Calculations on ilmenite-type ZnTiO3 (space group R-3) (+1% biaxial strain in the (0001) plane) with mBJ (remark: doubtful) yield a directionally averaged hole effective mass (harmonic mean) of 1.829 m0.